Simulation summary

| formula | space group | theory | nearest neighbours (Hf–Pd) [Å] | nearest neighbours (Pd–Cu) [Å] |
|---|---|---|---|---|
| monoclinic HfPd6Cu2 | C2/m | r²SCAN | 2.64 | 2.65 |